DFT results

The (210) surface of MgBeSi2 (P4_2/nmc) was studied in DFT-r2SCAN, where its surface energy γ equals 0.92 J m⁻².
Within DFT-r2SCAN, the (111) surface of A15 triniobium aluminide is found to have a surface energy γ of 2.16 J m⁻².
Within DFT-r2SCAN, the (210) surface of Ba2BiGaO6 (Fm-3m) is found to have a surface energy γ of 1.02 J m⁻².
The (111) surface of Ga8PbAs6Te (F-43m) was studied in DFT-r2SCAN, where its surface energy γ equals 0.53 J m⁻².
The (001) surface of NaGeRuO5 (C2/c) was studied in DFT-r2SCAN (remark: may be polar), where its surface energy γ equals 1.24 J m⁻².
Within DFT-r2SCAN, the (201) surface of Mn4Rh3Pt (P4/mmm) is found to have a surface energy γ of 1.97 J m⁻².
Within DFT-r2SCAN, the (31-1) surface of Cu2Ge3O8 (C2/m) is found to have a surface energy γ of 0.79 J m⁻².
Within DFT-PBEsol, the (010) surface of Mo4CH2 (Pbam) is found to have a surface energy γ of 2.59 J m⁻².
The (10-11) surface of barium manganite (P-6m2) was studied in DFT-r2SCAN, where its surface energy γ equals 0.98 J m⁻².
Within DFT-r2SCAN, the (0001) surface of MnNi2Ga3 (P-3m1) (remark: perhaps lowered by a distortion) is found to have a surface energy γ of 1.12 J m⁻².
Within DFT-r2SCAN, the (01-11) surface of YCuS2 (P3m1) (remark: may be polar) is found to have a surface energy γ of 0.56 J m⁻².
Within DFT-r2SCAN, the (100) surface of BaSr7Ti4Tc4O24 (P4/mmm) (remark: may be polar) is found to have a surface energy γ of 1.81 J m⁻².
The (20-21) surface of Fe3Ga2Ge (P6/mmm) was studied in DFT-r2SCAN, where its surface energy γ equals 1.71 J m⁻².
Within DFT-r2SCAN, the (40-1) surface of ordered CuI0.75Br0.25 (Cm) is found to have a surface energy γ of 0.03 J m⁻².
Within DFT-r2SCAN, the (11-20) surface of AgCuAl2O4 (P-6m2) is found to have a surface energy γ of 1.45 J m⁻².
Within DFT-r2SCAN, the (101) surface of Co3NiPt4 (P4/mmm) is found to have a surface energy γ of 2.13 J m⁻².
The (201) surface of GaTi2TaO8 (P2/m) was studied in DFT-r2SCAN, where its surface energy γ equals 0.96 J m⁻².
Within DFT-r2SCAN, the (10-14) surface of ScTi4Co3Pd12 (R3m) is found to have a surface energy γ of 1.92 J m⁻².
The (101) surface of FeNi5Ge2 (I4_1/amd) was studied in DFT-r2SCAN, where its surface energy γ equals 1.74 J m⁻².
Within DFT-r2SCAN, the (001) surface of Cs3BaInSn3 (C2/c) is found to have a surface energy γ of 0.17 J m⁻².
The (010) surface of KLiLa5MoTc4O18 (Pc) was studied in DFT-r2SCAN, where its surface energy γ equals 1.30 J m⁻².
The (211) surface of Cu3CdAs4 (I-42m) was studied in r2SCAN+rVV10 (remark: perhaps lowered by a distortion), where its surface energy γ equals 0.17 J m⁻².
The (010) surface of Ti2MnNiSi2 (Pmn2_1) was studied in r2SCAN+rVV10, where its surface energy γ equals 2.82 J m⁻².
Within r2SCAN+U, the (0001) surface of Li2MnSn3O8 (R-3m) is found to have a surface energy γ of 0.84 J m⁻².